Q: What does PBEsol give for tetragonal ordered In0.25Ga0.25Al0.5N [I-4] (at 10 GPa)?
A: The calculated direct band gap is 2.312 eV.

Task: estimate the AM05 result for hexagonal WN [P-6m2] (uniaxial [1-100] strain of +0.8%).
Answer: near-Fermi-level density of states (DOS, window half-width ≈ 0.2 eV) 0.513 states/eV per atom and average Fermi velocity 7.042 10⁵ m/s